First-principles data

Formula, Symmetry, System, Functional, Remark, Result
BeZnS2, Pna21, "neutral Be vacancy, 32-atom cell", r2SCAN, -, theoretical widest gap near the Fermi level 3.756 eV; theoretical gap between filled and empty levels 0.000 eV
triclinic Mg7CoGe6O21, P1, far configuration, r2SCANh, doubtful, theoretical widest gap near the Fermi level 2.511 eV
orthorhombic CaGeO3 perovskite, -, "bromine substitutional on oxygen (5-fold site), substitution level 1/24", HSE06, -, theoretical widest gap near the Fermi level 2.935 eV; theoretical gap between filled and empty levels 0.000 eV
monoclinic BaSb2P, C2/m, "neutral barium monovacancy, 32 atoms per supercell", HSE06, -, theoretical widest gap near the Fermi level 0.246 eV; theoretical gap between filled and empty levels 0.000 eV
monoclinic CdSnSiO5, C2/c, "neutral cadmium monovacancy, 48 atoms per supercell", HSE06, -, theoretical widest gap near the Fermi level 1.855 eV; theoretical gap between filled and empty levels 1.649 eV; net spin moment of the cell 2 μB; largest spin moment on one atom 0.873 μB
Rb4K2Fe2O5, Cm, "Ba substituting for K, 1 in 4", r2SCAN, "doubtful: the moment doesn't fit the electron count, so bands are partly filled on this k-mesh", theoretical widest gap near the Fermi level 1.794 eV; theoretical gap between filled and empty levels 0.000 eV
triclinic BaZnP2O7, P-1, -, DD-RSH-CAM, -, theoretical widest gap near the Fermi level 9.034 eV; theoretical gap between filled and empty levels 9.034 eV
rhombohedral Mg2HfSnO6, R3, "neutral magnesium monovacancy (site 2 of 2), 40 atoms per supercell", rev-vdW-DF2, -, theoretical widest gap near the Fermi level 3.766 eV; theoretical gap between filled and empty levels 0.216 eV